Computed values

The reaction Ru(tmm)(CO)3 → Ru(tmm)(CO)2* + CO (Ru(tmm)(CO)3 = tricarbonyl(trimethylenemethane)ruthenium) at a full inhibitor layer of acetylacetone (enol) (bound by Hacac + OH* → C5H7O2* + H2O; 2.8 per nm²) on Cu2O(100) with 5.6 bridging OH per 100 Å² (model for the native oxide on copper) (cell footprint 1.43 nm²) was studied in r²SCAN+rVV10 (remark: not checked against measurements; a higher saddle may lie on the way; from a constrained structure, not a true saddle; the constraint may raise the top), where its transition-state energy (relative to the separated reactants) equals 2.49 eV, its activation barrier (from the adsorbed state) equals 2.91 eV and its shift of the transition-state energy by the inhibitor (inhibited less uninhibited surface, each at its best site) equals 2.03 eV.
SiCl4 on the (111) surface of rhodium was studied in detailed balance with unit sticking on r²SCAN+rVV10//rev-vdW-DF2 (remark: the same calculation in rev-vdW-DF2 missed its lab check on binding energies; the slab's lower magnetic state isn't used), where its log10 of the desorption rate constant in s⁻¹ (200 °C) equals 7.8, its log10 of the desorption rate constant in s⁻¹ (300 °C) equals 9.1 and its log10 of the desorption rate constant in s⁻¹ (400 °C) equals 9.9.
an unsupported 6-cation-layer HfO2 (100) slab cleaved from the centrosymmetric orthorhombic Pbcn phase (Miller indices referred to a 4.9 × 5.7 × 5.2 Å cell, NH substituted for O, 1 per 30 Å² surface cell on each side) was studied in r²SCAN+rVV10 (remark: not checked against measurements), where its change from the bulk in the spacing between cation layers 1 and 2 (counted from the surface, mean of both faces) equals -10.2 %, its change from the bulk in the spacing between cation layers 2 and 3 (counted from the surface, mean of both faces) equals 1.7 % and its change from the bulk in the spacing between cation layers 3 and 4 (counted from the surface, mean of both faces) equals -0.6 %.
Within transition-state theory on rev-vdW-DF2//r²SCAN+rVV10, the reaction Si2Cl6 → Si(SiCl3)Cl2* + Cl* on Cu(111) (clean surface) (supercell area 0.88 nm², p_gas = 10 Pa) (remark: this method missed its lab check on sticking probabilities; a lower, reacted state exists; with estimated vibrations) is found to have a Arrhenius activation energy of the reaction from the adsorbed state (250 °C) of 0.73 eV, a log10 of the rate constant of the reaction from the adsorbed state in s⁻¹ (250 °C) of 5.7, a log10 of the reverse rate constant in s⁻¹ (250 °C) of -4.1 and a log10 of the reaction probability per collision (250 °C) of -7.6.
Ruddlesden-Popper-type Sr4Hf3O10 (stress-free P21/c structure, axes of the undistorted Ruddlesden-Popper cell, a ≤ b) was studied in LDA (remark: this method missed its lab check; the Ruddlesden-Popper cell can't hold tilts that may lower it), where its lattice constant a equals 4.044 Å, its lattice constant b equals 4.044 Å, its lattice constant c equals 28.648 Å and its volume per formula unit equals 234.22 Å³.
cyclo[CH(SiCl)CHCHCHCH] adsorbed on Si-terminated MnP-type RhSi(011) (axes b < a < c) was studied in rev-vdW-DF2, where its net Bader charge on the adsorbate equals -0.80 e, its work function change on adsorption (one adsorbate per 1.58 nm²) equals -0.34 eV and its highest harmonic wavenumber of the adsorbate equals 3107 cm-1.
Substitutional vanadium on the Sn site in rutile SnO2 [P42/mnm, #136] (BTE-RTA, T = 300 K, q = +1, n_def = 1e20 cm⁻³, carrier-phonon scattering not included) was studied in HSE06 (partly with r²SCAN force constants) + T-matrix and Boltzmann transport (remark: the same calculation in r2SCAN missed its lab check on dopants that give free carriers; the defect's scattering is probably a little low; the change in the bonds probably reaches beyond the atoms calculated; rough, as an atom is too loosely held to be harmonic), where its phonon frequency (below which 50% of the heat is carried) equals 2.7 THz and its phonon mean free path (below which 50% of the heat is carried) equals 84 nm.
Within r²SCAN+rVV10, the 180° domain wall on (10-10) in wurtzite Al0.500Mg0.250Si0.250N (the zigzag inversion boundary IDB*, one random arrangement of 216 sites) is found to have a mean bond length of Al (inside a domain) of 1.896 Å, a mean bond length of Mg (inside a domain) of 2.034 Å, a mean bond length of Si (inside a domain) of 1.783 Å, a mean bond length of Al (at the wall) of 1.887 Å, a mean bond length of Mg (at the wall) of 2.035 Å and a mean bond length of Si (at the wall) of 1.775 Å.